First-principles data

Sr3Mg3N2Sb2 (space group Fmmm); PET-OMat-S+D3(BJ) (machine-learned potential) (remark: doubtful: the cell and its end members may not have kept one structure); mixing energy relative to Sr$_{3}$NSb and Mg$_{3}$NSb in the Pm-3m structure 69.26 meV/atom
Sr5MgN2Sb2 (space group I4/mmm); PBEsol (remark: doubtful: the cell and its end members may not have kept one structure); mixing energy relative to Sr$_{3}$NSb and Mg$_{3}$NSb in the Pm-3m structure 7.136 meV/atom